Computed values

RPBE ΔSCF on r²SCAN+rVV10 geometries predicts that a C atom (bonded to 3 H and C; one of 2 alike) of intact adsorbed ZnEt2 on Mo(110), with half a layer of O in threefold hollows (2×1) (coverage 0.89 per nm²) (remark: not checked against measurements; at best metastable, as a reacted form is lower) has a core-level C 1s binding-energy shift (relative to C bonded to 3 H and C in gaseous ZnEt2, after adding the adsorbate-free surface's work function) of -1.53 eV.